{"compound": "magnesium cadmium zinc selenide MgCdZn₂Se₄", "space_group": "Pm", "method": "PET-MAD-S 1.6 (machine-learned potential)", "CdZnSe₂–MgZnSe₂ mixing energy (P3m1 endmembers as reference) [meV per atom]": -0.016}